Calculated properties

The (0001) surface of Sc2O3 [R-3c] (7.2 Å film) was studied in GGA-PBEsol, where its EA equals 3.59 eV. A freestanding sheet of 1T-germanium diiodide (4-layer-thick film) was studied in GGA-PBE, where its EA equals 3.78 eV. A (001) slab of Ba1 Hf1 La2 O6 (thickness: approx. 9 Å, indexing: ordered cell) was studied in r²SCAN+rVV10, where its EA equals 0.78 eV. A (110) slab of indium bismuthide (approximately 10 Å thick) was studied in r²SCAN, where its EA equals 3.99 eV.